sphalerite (SZn), sulfur divacancy, lowest-energy configuration for each charge state
functional: DD-r²SCAN
remark: not checked against measurements
ΔV_rel (q = +2, EF = EV): 4.2 Å^3
relaxation volume in charge state +2 with the Fermi level at the conduction band minimum: 24.0 Å^3
minimum dE_f/dε over defect orientations for biaxial tensile strain in the (001) plane, q = +2, EF at the VBM: -57 meV/%
upper bound over defect orientations of the formation energy change per unit tensile biaxial strain in the (001) plane, charge +2, Fermi level at VBM: 11 meV/%
lowest slope of formation energy vs. tensile strain among defect orientations, uniaxial stress along [110], charge +2, Fermi level at the valence band maximum: -29 meV/%
formation energy change per unit tensile strain under [110] uniaxial stress, highest value over orientations, q = +2, EF at the valence band maximum: 39 meV/%

zircon-type HfO4Si, H in an interstitial position paired with H in an interstitial position, lowest-energy configuration for each charge state
functional: DD-r²SCAN
remark: not checked against measurements
ΔV_rel (q = -2, EF = EV): 4.5 Å^3
relaxation volume in charge state -2 with the Fermi level at the conduction band minimum: -3.3 Å^3
slope of defect formation energy vs. (001) biaxial tensile strain, charge state -2, Fermi level at VBM: 45 meV/%
strain derivative of the defect formation energy under uniaxial tension along [100], charge state -2, Fermi level at the VBM: 21 meV/%

α-Al2O3 [R-3c], C on O's site next to interstitial H, in its lowest form at each charge
functional: DD-r²SCAN
remark: not checked against measurements
ΔV_rel (q = +1, EF = EV): 7.1 Å^3
relaxation volume in charge state +1 with the Fermi level at the conduction band minimum: 15.2 Å^3
slope of defect formation energy vs. (001) biaxial tensile strain, charge state +1, Fermi level at VBM: -135 meV/%
lowest slope of formation energy vs. tensile strain among defect orientations, uniaxial stress along [100], charge +1, Fermi level at the valence band maximum: -71 meV/%
formation energy change per unit tensile strain under [100] uniaxial stress, highest value over orientations, q = +1, EF at the valence band maximum: -29 meV/%

monoclinic HfO2, N at the O position paired with H in an interstitial position, lowest-energy configuration for each charge state
functional: HSE
remark: not checked against measurements
defect relaxation volume for q = 0: 1.4 Å^3
strain derivative of the formation energy in charge state 0 under tensile biaxial strain in the (001) plane: -88 meV/%
∂E_form/∂ε for [100] uniaxial loading with free lateral relaxation, tensile strain positive, charge 0: -10 meV/%

AlTi [P4/mmm], interstitial O diffusion, rate-limiting transition state for 3D diffusion, O with 2 Al and 2 Ti neighbors
functional: r²SCAN
remark: run without spin, though r2SCAN would give the crystal moments; rough, from a coarse k-mesh
Ω_rel: 9.9 Å^3

Zr [P63/mmc], interstitial H, most stable site without zero-point energy, H next to 4 Zr
functional: r²SCAN
remark: rough, from a coarse k-mesh
Ω_rel: 3.3 Å^3

delta-NTi, O in an interstitial position, in the energetically most favorable arrangement on its migration route
functional: GGA-PBEsol
remark: not checked against measurements
Ω_rel: 11.2 Å^3

2H-AlN, Y at the Al position, lowest-energy configuration for each charge state
functional: DD-r²SCAN
remark: not checked against measurements
ΔV_rel (q = +1, EF = EV): 12.4 Å^3
relaxation volume in charge state +1 with the Fermi level at the conduction band minimum: 19.4 Å^3
slope of defect formation energy vs. (001) biaxial tensile strain, charge state +1, Fermi level at VBM: -200 meV/%
lowest slope of formation energy vs. tensile strain among defect orientations, uniaxial stress along [100], charge +1, Fermi level at the valence band maximum: -75 meV/%
formation energy change per unit tensile strain under [100] uniaxial stress, highest value over orientations, q = +1, EF at the valence band maximum: -62 meV/%